Computed values

## CuHV2O6 (R3, no. 146)
GGA-PBEsol results
ΔE_f: -1.74 eV atom⁻¹